DFT (r2SCAN) predicts that the (130) face of erbium titanium nitride (ErTi4N6) in Cmcm, orthorhombic has an E_vac − EF of 2.96 eV.